Calculated properties

| compound | symmetry | system | functional | remark | result |
|---|---|---|---|---|---|
| α-quartz SiO₂ | - | P on the Si site next to Sn on the Si site, charge +1, atom: Sn with 4 O at 1.90 to 1.98 Å, part of the defect | r²SCAN | - | net Bader charge on Sn in the ground state 2.54 e |
| amorphous oxide with a metal composition of In:Ga:Zn = 1:1:2 | - | O atom (bonded to 1 In, 1 Ga and 2 Zn; to 1 In, 1 Ga and 1 Zn without the defect; 3.74 Å from the defect) at an O vacancy holding two H (charge 0; as two H on metals; the missing O was bonded to 2 In and 2 Zn; nearest metals Zn at 2.1 Å, Zn at 2.2 Å, In at 2.2 Å, In at 2.5 Å and Zn at 3.5 Å) | r²SCAN | such values missed their lab check; a learned potential made the glass; the sign means little, as η is near 1 | ¹⁷O C_Q 2.67 MHz; EFG asymmetry parameter η 0.96 |
| gaseous Zn(EtCp)2 | - | name: bis(ethylcyclopentadienyl)zinc | r2SCAN-D4//ωB97X-D3(BJ) | not checked against measurements | ionization energy without geometry relaxation 7.07 eV; adiabatic IE 6.83 eV; adiabatic EA with rearrangement of the anion 0.58 eV; vertical electron detachment energy of the rearranged anion 1.92 eV |
| the gas-phase dissociation AlCl(NMe2)⁻ → Al(NMe2) + Cl⁻ | - | - | ωB97M-V//ωB97X-D3(BJ) | not checked against measurements | ΔE_diss(0 K) 1.46 eV |
| gas-phase DEA channel V(SiH₃)₃ + e⁻ → V(SiH₃)₂ + SiH₃⁻ | - | - | CCSD(T)//ωB97X-D3(BJ) | not checked against measurements; some of this molecule's thresholds have a large triples correction | minimum energy thermochemically required for the reaction at 0 K 0.39 eV |
| NHNH(a) → NHN(a) + H(a) on the Ru(10-15) facet | - | - | r2SCAN+rVV10//rev-vdW-DF2 | not checked against measurements | energy change of the surface reaction, each species adsorbed on its own -0.52 eV |
| the gas-phase dissociative ionization e⁻ + InH3(OMe2) → InH2(OMe2)⁺ + H + 2 e⁻ | - | - | PBE0-D3(BJ)//ωB97X-D3(BJ) | not checked against measurements | minimum energy thermochemically required for the reaction at 0 K 8.58 eV |
| (2×1) Si(100) with H on every dimer atom, one each | - | etch step (*Ge)2(*SiH)SiF + HF(g) + H2O(g) → (*Ge)(*SiH)SiF2 + *GeH + H2O(g) (HF breaking the Si-Ge back bond, with H2O as the proton's relay; Ge in place of two of the site's Si neighbours), surface unit cell of 1.18 nm² | HSE06-D3(BJ)//r2SCAN+rVV10 | r2SCAN+rVV10 missed its lab check on barriers; a higher saddle may lie on the way; the saddle covers only a later part of the step; the saddle covers only part of the step | reverse barrier from the adsorbed products 1.24 eV |
| MgF2(110) | - | reaction Mg* + F* + SiH4(g) → MgH* + SiH3F(g) at a top Mg atom (originally bonded to 5 F), 1.58 nm² cell | rev-vdW-DF2//r2SCAN+rVV10 | not checked against measurements; a state may be metastable | reaction energy of ligand uptake 1.32 eV |
| the gas-phase dissociation RuO⁻ → Ru⁻ + O | - | - | ωB97M-V//ωB97X-D3(BJ) | not checked against measurements; an atom's spin-orbit lowering may be too small | ΔE_diss(0 K) 5.03 eV |
| [In(C₂H₃O₃)(H₂O)₄]2+ (solvent: water) | - | octahedral, singlet, ligand bound by 1 alcohol OH and 1 carboxyl O, protonated at coordinated alcohol O; ligand, in any protonation state: glycolate | B3LYP-D4/C-PCM with no outer waters | - | harmonic frequency of the highest-energy normal mode 3789 cm^-1 |
| isolated Ti⁰–V⁰ atom pair | - | lowest electronic state found, interaction energy divided by the bare nuclear Coulomb repulsion | scalar-relativistic r2SCAN | not checked against measurements | screening function of the repulsive pair potential at 0.5 Å 0.0664; screening function of the repulsive pair potential at 0.6 Å 0.0437; screening function of the repulsive pair potential at 0.7 Å 0.0273 |
| GaN (P63mc) with Ge on 2.78% of the Ga sites (1.2×10²¹ cm⁻³) | - | periodic array of neutral dopants, at the undoped r2SCAN lattice, no spin-orbit coupling | LAK on r2SCAN geometries | the same calculation in HSE06 missed its lab check | electron optical mass parallel to c for the rigid-band host at equal carrier concentration 0.427 m₀; optical effective mass normal to c of the undoped host at the same electron density in the rigid-band approximation 0.478 m₀ |
| gaseous PtH⁺ | - | singlet, cation of: platinum monohydride | ωB97M-V//ωB97X-D3(BJ) | spin-contaminated; the ion may have a lower form | relative electronic energy of the triplet (singlet = 0) 0.29 eV |
| the reaction CH2N* → CH2* + N* on Si-terminated TiSi(210) (axes b < c < a) | - | - | r2SCAN+rVV10//rev-vdW-DF2 | not checked against measurements | energy change of the surface reaction, each species adsorbed on its own -0.46 eV |
| Co | #194 | decohesion at a (0001) layer of scandium atoms substituting for cobalt, Sc areal density 4.78 nm⁻², i.e. 1 per 4 in-plane primitive cells, uncharged cell, interlayer spacing 1.98 Å at the cut | r2SCAN on rescaled PBEsol geometries | the same calculation in PBEsol missed its lab check | change in relaxed ideal work of fracture per Sc atom (energy at the new surface minus that in the bulk, negative if embrittling) -1.35 eV; relative change in relaxed cleavage energy compared with the pristine crystal -23.4 % |
| bare Ta(110) surface | - | ordered monolayer of the phosphonic acid C12H27O3P (R-PO(OH)2 → RPO3* + H2, R = dodecyl), 4.35 molecules/nm², 1 per cell | BEEF-vdW on rev-vdW-DF2 geometries | not checked against measurements | SAM formation energy per molecule vs the unfunctionalized surface and gas-phase precursor (negative if exothermic) -4.38 eV; work function of the bare surface 5.01 eV |
| the reaction CH3CH(CH3)CH3* → CH3CH(CH2)CH3* + H* on Al/Sc-terminated Al3Sc(111) | - | - | rev-vdW-DF2 | not checked against measurements | energy change of the surface reaction, each species adsorbed on its own 0.15 eV |
| amorphous In-Ga-Zn oxide (In:Ga:Zn = 2:1:1) | - | In atom (bonded to 5 O; 3.68 Å from the defect) at interstitial H (charge -1; as H on metal; nearest metals Ga at 1.9 Å, In at 2.0 Å, Zn at 2.5 Å, In at 3.0 Å and In at 3.1 Å) | LAK on r2SCAN geometries | such values missed their lab check, which had only other elements; a learned potential made the glass; usually not the lowest form at this charge | ¹¹⁵In NMR quadrupolar coupling parameter C_Q -110 MHz |
| wurtzite Zn0.67Mg0.33O with Na on 4.17% of the cation sites and compensating vacancies on 2.08% of the O sites | - | stress-free, one quasi-random Zn30Mg16Na2O47 cell, single domain | DFT-LDA | not checked against measurements | second-order elastic constant C11 194 GPa; second-order elastic constant C12 117 GPa; second-order elastic constant C13 103 GPa; second-order elastic constant C33 177 GPa; second-order elastic constant C44 39 GPa |
| anatase TiO₂ | #141 | N on the O site, charge -1, C2v symmetry, atom: the defect's N, with 3 Ti as neighbours | r²SCAN | - | highest local vibrational mode (LVM) frequency with only this atom allowed to move 802 cm^-1; second-highest vibrational wavenumber from the single-atom partial Hessian (all other atoms frozen) 591 cm^-1; Einstein wavenumber along the softest principal axis (all other atoms fixed) 300 cm^-1 |
| zinc-blende InAs | #216 | interstitial Pd | HSE | a lower state may be missing; spin-orbit coupling matters here, and is left out; less sure for a partly filled d or f shell; a charge may not be stable; this method missed its lab check | transition level ε(0/+) measured from the VBM 0.06 eV; transition level ε(0/+) measured down from the CBM 0.36 eV |
| Ir(111) slab, initially bare, with Cl surface coverage of 1.3 atoms per square nanometre | - | reaction 1/2 Cl2(g) → Cl(surface), surface unit cell of 0.76 nm² | RPBE//r2SCAN+rVV10 | r2SCAN+rVV10 missed its lab check | ΔEr averaged over coverage from 0 to this value -1.25 eV |
| SiBr₂Cl₂(ads) on hex. MoSi₂(10-11) (Si-term.) | - | - | optB88-vdW//rev-vdW-DF2 | the same calculation in rev-vdW-DF2 missed its lab check on binding energies | ΔG_ads (harmonic approximation, 200 °C, 10 Pa) 0.68 eV; ΔG_ads (harmonic approximation, 300 °C, 10 Pa) 0.94 eV; ΔG_ads (harmonic approximation, 400 °C, 10 Pa) 1.19 eV |
| the reaction SiClF2* → SiF2* + Cl* on Ni-terminated δ-Ni2Si(100) (axes b < a < c) | - | - | harmonic transition-state theory on RPBE//rev-vdW-DF2 | - | log10 of the forward rate constant in s⁻¹ at 200 °C 8.1; log10 of the forward rate constant in s⁻¹ at 300 °C 9.0; log10 of the forward rate constant in s⁻¹ at 400 °C 9.5; log10 of the reverse rate constant in s⁻¹ at 300 °C, per site at unit coverages 10.4 |
| the gas-phase dissociative ionization e⁻ + ZrMe2 → ZrMe + CH3⁺ + 2 e⁻ | - | - | r2SCAN-D4//ωB97X-D3(BJ) | not checked against measurements; a ground state's spin is unsure | minimum energy thermochemically required for the reaction at 0 K 13.10 eV |
| CuAl2 | I4/mcm | free-standing 0.83 nm diameter [001] nanowire, 18 atoms per repeat, as Al12Cu6 | RPBE on rescaled r2SCAN geometries | this method missed its lab check on elements' work functions | Φ 4.40 eV |
| Au₃Ca₅ | #140 | DFT-r2SCAN optimised crystal structure | GGA-PBEsol | - | areal ballistic conductance for transport normal to the (001) plane 0.280 ×10¹⁵ S/m²; areal ballistic conductance for transport normal to the (100) plane 0.319 ×10¹⁵ S/m²; areal ballistic conductance for transport normal to the (110) plane 0.320 ×10¹⁵ S/m²; areal ballistic conductance for transport normal to the (101) plane 0.316 ×10¹⁵ S/m²; areal ballistic conductance for transport normal to the (111) plane 0.322 ×10¹⁵ S/m² |
| gaseous Rh(MeCp)(CO) | - | name: carbonyl(methylcyclopentadienyl)rhodium | ωB97M-V//ωB97X-D3(BJ) | a ground state's spin is unsure | relative electronic energy of the triplet (singlet = 0) 0.13 eV |
| MgCl₂ bulk | R-3m | etch reaction MgCl2(s) + 2 Hhfac(g) → Mg(hfac)2(g) + 2 HCl(g) | RPBE//r2SCAN+rVV10 | only r2SCAN+rVV10 has a lab check's verdict | net reaction energy per atom removed 0.38 eV |
| gas-phase dissociative electron attachment e⁻ + ZrF4(SMe2) → ZrF4⁻ + Me2S | - | - | B2GP-PLYP-D3(BJ)//ωB97X-D3(BJ) | not checked against measurements | minimum energy thermochemically required for the reaction at 0 K 0.25 eV |
| amorphous oxide with a metal composition of In:Ga:Zn = 1:2:1 | - | Ga atom (bonded to 4 O; 3.14 Å from the defect) at interstitial H (charge +1; as a hydroxyl; nearest metals Zn at 2.4 Å, Zn at 2.5 Å, Zn at 2.7 Å, Ga at 3.1 Å and Ga at 3.1 Å) | HSE06 on r2SCAN geometries | such values missed their lab check; a learned potential made the glass | ⁷¹Ga NMR quadrupolar coupling parameter C_Q 36.1 MHz |